crystal & space group & case & functional & remark & result \\
\hline
Cu$_{4}$ZnSn & C2/m, monoclinic & - & DFT (r2SCAN) & - & volume 14 Å^3/atom \\
IrRh$_{6}$Zn & P4/mmm, tetragonal & - & PET-OMAD-S (machine-learned potential) & - & volume 14 Å^3/atom \\
Mg$_{6}$NiGa$_{2}$ & P$\bar{6}$2m, hexagonal & - & SevenNet-l3i5 (machine-learned potential) & - & Voigt–Reuss–Hill shear modulus 15.88 GPa; Hill-averaged Young's modulus 43.19 GPa; elastic stiffness c11 85.39 GPa; elastic stiffness c12 46.02 GPa; elastic stiffness c13 44.18 GPa; elastic stiffness c33 49.16 GPa \\
C$_{6}$HBr$_{2}$N$_{3}$O$_{6}$ & C2, monoclinic & - & r²SCAN+rVV10 & - & ΔE$_{f}$ -0.1 eV atom⁻¹ \\
rhombohedral AgBiSe$_{2}$ & R$\bar{3}$m, rhombohedral & at p = 3 GPa & MN12-L & - & absorption edge at α = 10 μm⁻¹ 1.619 eV; 589 nm reflectivity 56.60 %; n at 589 nm 6.430; k (589 nm) 2.013; n at 193 nm 1.103; k (193 nm) 1.560 \\
MgHfNbAg & P4mm & - & RPA@r²SCAN & - & ΔE$_{f}$ 0.1 eV atom⁻¹ \\
CaSnZn2O4 & P2/m & - & DFT (r2SCAN) & - & electron effective mass m* 0.35 m_e \\
CsNaLiSb & P2$_{1}$/m, monoclinic & - & DFT-PBEsol & - & compression modulus 12 GPa \\
PuCo$_{3}$ & R$\bar{3}$m, rhombohedral & +1.5% (0001) biaxial strain & DFT (r2SCAN) & - & density of electronic states g(E) within roughly 0.4 eV on either side of the Fermi level 1.659 states/eV per atom; degree of spin polarisation around E$_{F}$ -5.64 %; highest spin moment of any atom 4.434 μB \\
Ca$_{3}$Cu$_{2}$O$_{5}$ & Immm, orthorhombic & - & SevenNet-l3i5 (machine-learned potential) & - & ΔE$_{f}$ -2.0 eV atom⁻¹ \\
HfNi$_{3}$ & Pmmn, orthorhombic & - & DFT (r2SCAN) & - & calculated electronic band gap 0.0 eV \\
CrMnSb$_{2}$O$_{8}$ & Cmmm, orthorhombic & - & TM & - & net magnetic moment μ 0.6 μB/atom \\
CaGaAsO & P6$_{3}$mc, hexagonal & - & HISS & - & Debye temperature derived from elastic moduli 379.9 K \\
ZrTiSnS6 & R-3 & R-3 order with 0% unlike pairs & PET-OMAD-S+D3(BJ) (machine-learned potential) & doubtful: it relaxed to a cell whose proportions differ from the given one's by over 8% & ΔE$_{f}$ -1.2 eV atom⁻¹ \\
NbF5 & P4/n & at 6 GPa & LAK & doubtful & hole conductivity effective mass (directional harmonic mean) 5.197 m_e \\
Ni$_{3}$Au$_{4}$ & I4/mmm, tetragonal & uniaxially strained by +1.2% along [100] & DFT (r2SCAN) & - & density of electronic states g(E) within roughly 0.2 eV on either side of the Fermi level 0.749 states/eV per atom; degree of spin polarisation around E$_{F}$ -30.08 %; highest spin moment of any atom 0.653 μB \\